Simulation summary

Ge2N3Na in Imm2, No. 44
functional: DFT (r2SCAN)
formation energy per atom: -0.27 eV atom⁻¹

CsN3 in C2/m
functional: DFT (r2SCAN)
formation energy per atom: -0.17 eV atom⁻¹
expt.: CsN3 (I4/mcm): formation enthalpy = -9.92 kJ/mol, or -0.0257 eV/atom